Relaxed structures from a DFT study of a free-standing (111) film of 5 cation layers cut from non-polar orthorhombic (Pbcn) HfO2; indexed on a 4.9 × 5.7 × 5.2 Å cell, with 1 HF taken up on each face per 48 Å² cell

They can include metastable forms, forms that only their symmetry keeps from distorting, and reference structures, such as a clean host or a free molecule. Many lattices were held, and may come from another functional. Learned potentials proposed many of the starting structures, and made any amorphous part.

A film (2 F, 2 H, 20 Hf and 40 O atoms), relaxed in r2SCAN+rVV10:
64
Lattice="7.1478 0 0 -3.3584 6.7313 0 0 0 28.8" pbc="T T F"
F 2.632 3.823 6.983
H 1.391 2.741 7.133
O 0.654 2.308 7.617
O 2.912 0.488 7.943
O 5.016 2.902 7.898
O 3.03 6.388 8.2
Hf 4.683 0.999 8.639
Hf 1.033 0.539 8.669
Hf 3.38 4.233 8.757
Hf -0.5 3.593 8.931
O -1.885 5.182 9.191
O 1.374 4.266 9.351
O -0.572 1.753 9.768
O 3.621 2.474 9.899
O 4.363 0.054 10.414
O 1.527 0.668 10.659
O 3.282 5.086 10.808
O -0.529 3.992 11.061
Hf 1.337 5.02 11.358
Hf -2.03 5.439 11.518
Hf 3.317 1.462 11.634
Hf -0.033 1.884 11.79
O 1.797 2.912 12.073
O 5.17 1.817 12.327
O -0.232 6.2 12.5
O 0.35 0.173 12.798
O 4.664 4.413 13.211
O 1.916 5.163 13.427
O -0.147 2.851 13.69
O 3.212 1.723 13.886
Hf 5.057 2.717 14.28
Hf 1.739 3.207 14.3
Hf 3.68 5.869 14.501
Hf 0.361 6.359 14.521
O 5.564 0.621 14.915
O -1.583 6.225 15.111
O 3.502 3.913 15.373
O 0.754 4.663 15.59
O 1.279 2.171 16.003
O 5.651 2.876 16.3
O 3.607 0.528 16.473
O 3.621 6.163 16.727
Hf 1.661 0.461 17.011
Hf 5.46 0.883 17.167
Hf 0.301 3.637 17.282
Hf 4.081 4.056 17.443
O -1.2 5.084 17.74
O 2.136 3.99 17.993
O 0.102 1.676 18.142
O 4.414 2.291 18.387
O 1.798 6.602 18.902
O 2.201 0.592 19.032
O 4.044 4.81 19.449
O 0.156 3.894 19.61
Hf -1.23 5.483 19.869
Hf 2.038 4.843 20.043
Hf 0.596 1.805 20.132
Hf 4.094 1.345 20.161
O 2.388 2.688 20.6
O 5.865 1.857 20.858
O 0.402 6.174 20.902
O 0.975 0.036 21.183
H -3.121 6.335 21.667
F 2.787 5.253 21.817
